{"formula": "Au(CH₂N₅)(OH)⁻ (aq)", "case": "linear, singlet, ligand bound by 1 ring N; ligand, in any protonation state: 5-aminotetrazolate", "xc": "ωB97M-V/SMD//B3LYP-D4 with no outer waters", "IAO partial charge of Au [e]": 0.45, "intrinsic atomic orbital charge on the 5-aminotetrazolate ligand [e]": -0.74, "OH ligand charge (IAO) [e]": -0.71, "most positive H atomic charge (IAO) [e]": 0.378}